Computed values

one HCl molecule on free-standing monolayer h-BN with a triangular 16-atom hole (ten B and six N) whose 12 rim atoms are replaced by O (relaxed defect has inequivalent sides, one taken as the top) was studied in r2SCAN+rVV10 (remark: r2SCAN+rVV10 missed its lab check on the few such cases measured), where its adsorption energy in the physisorption well on the upper side, negative if bound equals -0.330 eV and its penetration barrier from the upper-side physisorption minimum equals 0.119 eV. Cr on the Zr site (Cr_{Zr}) in baddeleyite (zirconium(IV) oxide) (charge -2, spin 2, about C1 symmetry, nucleus: O with 3 Zr at 2.06 to 2.15 Å, 3.32 Å from the atom with the most spin) was studied in HSE, where its principal component of A(¹⁷O) with the smallest absolute value equals -0.58 MHz, its ¹⁷O principal hyperfine coupling constant (middle by magnitude) equals -0.60 MHz, its largest-magnitude principal value of the ¹⁷O hyperfine tensor equals -2.13 MHz and its A_iso^core(¹⁷O) equals 0.20 MHz. Within rev-vdW-DF2, NH2NH adsorbed on Mo(321) precovered with 6.3 Br per nm² (1.11 nm² cell) (remark: this method missed its lab check on clean surfaces) is found to have an E_form using NH3 gas and H2 gas as references of 0.16 eV and an adsorption energy relative to that on the clean surface (positive = destabilized) of 0.51 eV. A Mg–Al defect pair (Mg_{C}–Al_{C}) in C (carbon) in Fd-3m (charge 0, spin 1/2, about Cs symmetry, nucleus: C with 4 C at 1.50 to 1.56 Å, 1.5 Å from the atom with the most spin, mean of 2 alike) was studied in DD-PBE0 on HSE06 geometries, where its ¹³C Fermi contact term a equals -5.18 MHz, its b(¹³C) (where A∥ = a + 2b) equals 1.49 MHz and its ∫(ρ↑ − ρ↓) dV over the atom's Voronoi cell equals 0.004 electrons. Within r2SCAN+rVV10, the reaction W-O + H2 → W-H + H-O of one molecule with one W-O bond in vitreous WO3 (pre-reaction complex at a representative 1.83 Å W–O bond, attacked W coordinated by 6 O, leaving O by 2 W at 112° to that bond) (remark: a learned potential made the glass; its cells are open ones, with large voids) is found to have a d(W–O) between the attacked and leaving atoms of 1.83 angstrom, a W–H distance (attacked atom to the molecule's attacking atom) of 3.85 angstrom, a distance between the molecule's attacking and transferred hydrogen atoms of 0.75 angstrom and a distance between the leaving O and the transferred H of 3.61 angstrom. Within RPBE on r2SCAN+rVV10 geometries, a shorted capacitor of tetragonal (P4mm) PbTiO3 (001) between Fe(001) electrodes (17 cation planes thick, ending in PbO, bcc Fe strained to fit the film, abrupt single-domain model) (remark: the same calculation in HSE06 missed its lab check; carriers spilled into the film in r2SCAN+rVV10, so barriers and fields reflect a pinned band edge, not the interface; electrons in the film probably pin an interface's barrier) is found to have an E_C − E_F at the interface that the polarisation points away from of 0.60 eV, an electron Schottky barrier height with polarization pointing toward the interface of -0.07 eV, a Schottky barrier for holes Φ_Bp (P away from the contact) of 1.15 eV and a φ_Bp at the interface where P points from the film into the electrode of 1.82 eV. the aqueous cleavage of the Ta-O bond of TaO(OH)2-OTaO(OH)2 (a cluster model of Ta2O5) by water (helped by NH3) (3 further explicit waters, etchant at 1 mol/L, hydrolysis) was studied in LC-ωPBE-D3(BJ)/SMD//B3LYP-D4 (remark: this method missed its lab check; the change with temperature is unreliable; rough, as its top isn't a saddle; the metal has fewer neighbors than in many solids, so may react far more easily than its film; the metal may hold too few waters; ωB97M-V's barriers on metals are below measured ones; forms with a further bridge, which can be much lower, were left out), where its decadic logarithm of the Eyring–Polanyi rate per bond in s⁻¹ at 80 °C with etchant at 1 mol dm⁻³ equals 3.0. Rh on the Ga site (Rh_{Ga}) in zinc-blende gallium monophosphide was studied in r²SCAN (remark: the spin is unsure), where its no. of unpaired electrons for defect charge +2 equals 0.0, its no. of unpaired electrons for defect charge +1 equals 1, its no. of unpaired electrons for defect charge 0 equals 0.0 and its local magnetic moment on the Rh atom in charge state +1, within its PAW sphere equals 0.40 μB. Ti on Mg's site in MgO in Fm-3m (charge +1, spin 1/2, about D4h symmetry, nucleus: O with 6 Mg at 2.08 to 2.11 Å, 4.7 Å from the atom with the most spin, mean of 8 alike) was studied in PBEsol on HSE06 geometries, where its ¹⁷O isotropic hyperfine coupling constant equals -0.78 MHz, its uniaxial hyperfine constant b of the oxygen-17 nucleus (A∥ = a + 2b) equals -0.19 MHz, its ¹⁷O quadrupole coupling constant equals -0.04 MHz and its ∫(ρ↑ − ρ↓) dV over the atom's Voronoi cell equals 0.001 electrons. the elementary step Al(CH3CH(CH2)CH3)(acac)_ad → Al(acac)_ad + CH3CH(CH2)CH3_ad on the Al/Ru-terminated (110) face of RuAl (acac: acetylacetonate) was studied in rev-vdW-DF2, where its Al–C distance in the transition state, breaking bond equals 2.46 angstrom, its ν‡ (magnitude of the imaginary frequency, fixed slab) equals 105 cm⁻¹, its net atomic Bader charges summed over the adsorbate in the transition state equals 0.37 e and its ZPE correction to the forward barrier equals 0.01 eV. CH3OH/NiAl(100) (Al-terminated) was studied in detailed balance with unit sticking on optB88-vdW//rev-vdW-DF2 (remark: the same calculation in rev-vdW-DF2 missed its lab check on binding energies), where its log10 of the desorption rate constant in s⁻¹ at 200 °C equals 5.6, its log10 of the desorption rate constant in s⁻¹ at 300 °C equals 7.4 and its log10 of the desorption rate constant in s⁻¹ at 400 °C equals 8.6. Within HSE06 on r2SCAN geometries, a Ga atom (bonded to 5 O; to 4 O without the defect; 3.93 Å from the defect) at interstitial H (charge +1; as a hydroxyl; nearest metals Zn at 2.3 Å, Zn at 2.4 Å, Zn at 2.4 Å, Ga at 2.6 Å and Zn at 3.1 Å) in amorphous GaZnO_x (Ga/Zn = 1/5) (remark: such values missed their lab check; a learned potential made the glass; includes a lasting rearrangement of the glass) is found to have a ⁷¹Ga NMR quadrupolar coupling parameter C_Q of -22.2 MHz. an isolated Mo atom on 2×1-reconstructed Si(100) with each dimer atom capped by one H (allowing chemical reaction with the surface) was studied in GGA-PBEsol (remark: the same calculation in r2SCAN+rVV10 missed its lab check; an atom lies within the surface; it reacts with the surface, and a lower structure may well be missing), where its E_bind vs. free atom (> 0 if bound) equals 4.87 eV. the reaction SiHCl3* → SiHCl2* + Cl* on Si-terminated CoSi2(111) precovered with 5.4 Co per nm² (1.12 nm² cell) was studied in RPBE//rev-vdW-DF2 (remark: the program warned about an electronic state; DFT didn't follow the whole path; it binds differently on the clean surface), where its E_TS(covered) − E_TS(clean), both relative to the gas phase equals -1.13 eV. the reaction CuO(Cp)* → CuO* + (Cp)* on Cu(111) was studied in optB88-vdW//rev-vdW-DF2 (remark: this method puts whole depositions too far uphill), where its ΔE_rxn (species adsorbed separately) equals 0.39 eV. S on C's site next to a vacancy of Si in 4H-SiC in P63mc (4H polytype, charge -1, spin 1/2, on the hexagonal site of C and the quasi-cubic site of Si, about C1 symmetry, nucleus: Si with 4 C at 1.84 to 1.91 Å, 1.84 Å from the atom with the most spin) was studied in PBEsol on HSE06 geometries (remark: the isotropic part lacks core polarization), where its isotropic hyperfine interaction with the ²⁹Si nucleus equals 23.0 MHz and its ²⁹Si dipolar hyperfine coupling T (A∥ = a_iso + 2T) equals 0.25 MHz.